Calculated properties

Q: What does r²SCAN shifted to the HSE06 gap + SOC give for PaLiPN (P4/nmm, tetragonal)?
A: The n_∞ is 3.86, the ion-clamped dielectric constant is 14.9, the n(589 nm) is 4.39, the birefringence Δn at long wavelengths is 0.490, the optical anisotropy Δn (589 nm) is 0.119 and the photon energy at which the direct absorption coefficient reaches 1 μm⁻¹ is 0.67 eV.

Task: estimate the DFT-r2SCAN result for RuCoFeV (Pmmm, orthorhombic).
Answer: Ru 4d electron count per atom (filled states) 7.4 and Ru 4d-band center vs. E_F (occupied states) -3.39 eV

Task: estimate the DFT-r2SCAN result for CuAgSn (F-43m).
Answer: G 23.8 GPa, E 65.5 GPa, negative ratio of transverse to axial strain 0.38, mass per unit volume 8.39 g/cm^3, incompressibility K 87.9 GPa and elastic anisotropy index Aᵁ 0.03

Q: What does DFT-r2SCAN give for Ag₄PtPd (Pmmm, orthorhombic)?
A: The worst-axis ρ_0λ is 17.6 ×10⁻¹⁶ Ω m².

Q: What does DFT-r2SCAN give for Ga₄RuCo₂ (I4/mmm, tetragonal)?
A: The average Bader volume per Co atom is 12.9 Å3, the average Bader volume per Ru atom is 17.0 Å3 and the average Bader volume per Ga atom is 13.3 Å3.

Q: What does DFT-r2SCAN give for W₂CeBaN₆ (Amm2, orthorhombic)?
A: The effective hole mass parallel to a is 1.2 mₑ, the m_h* along c is 1.8 mₑ and the hole effective mass along the b axis is 2.0 mₑ.

Task: estimate the DFT-r2SCAN result for Y3Ga4Ge2 (P-62m).
Answer: reflectance dip wavelength 520 nm and minimum reflectance of the dip 53 %

Task: estimate the DFT-r2SCAN result for ZrTa2Ga2 (P4/mbm).
Answer: worst-axis ρ_0λ 20.9 ×10⁻¹⁶ Ω m²

Task: estimate the DFT-r2SCAN result for AuLa₄O₇ (C2/m, monoclinic).
Answer: formation energy from the elements -3.10 eV/atom

Task: estimate the DFT-r2SCAN result for ordered In₀.₅Al₀.₅F₂ (P4/mmm, tetragonal).
Answer: main component V_zz of the EFG tensor at In 2.16 ×10²¹ V/m², asymmetry parameter η of the In EFG tensor 0.00, In quadrupolar coupling constant C_Q (absolute value) 40.3 MHz, highest NQR transition frequency for In 6.71 MHz, main component V_zz of the EFG tensor at Al -2.13 ×10²¹ V/m² and asymmetry parameter η of the Al EFG tensor 0.00

Task: estimate the DFT-r2SCAN result for Sn₂Nb₅Ge (I4/mcm, tetragonal).
Answer: reflectance at 450 nm 49 %, reflectance at 550 nm 52 %, reflectance at 633 nm 55 % and reflectance at 650 nm 55 %

Q: What does r²SCAN+rVV10 give for AgLa₆Te₈ (R-3, rhombohedral)?
A: The formation energy from the elements is -1.63 eV/atom.

Q: What does DFT-r2SCAN give for Y2Ir3Si (R-3m)?
A: The theoretical energy gap is 0.00 eV.

Q: What does r²SCAN+rVV10 give for C₅H₅CdCl₃N₄ (P2₁/c, monoclinic)?
A: The d_NN(N–H) is 1.03 angstrom, the d_NN(C–H) is 1.08 angstrom, the d_NN(C–N) is 1.31 angstrom, the d_NN(H–Cl) is 2.15 angstrom and the d_NN(Cd–Cl) is 2.60 angstrom.

Task: estimate the DFT-r2SCAN result for La2Al2Si (Cmcm).
Answer: d_NN(Al–Si) 2.51 angstrom, Al–Al nearest-neighbor distance 2.59 angstrom, d_NN(La–Si) 3.21 angstrom and d_NN(La–Al) 3.26 angstrom

Q: What does DFT-r2SCAN give for Pt8In2Bi (P4/mmm)?
A: The Bi 6s electron count per atom (filled states) is 1.7, the Bi 6s-band center vs. E_F (occupied states) is -11.72 eV, the Bi 6p electron count per atom (filled states) is 3.2 and the Bi 6p-band center vs. E_F (occupied states) is -4.11 eV.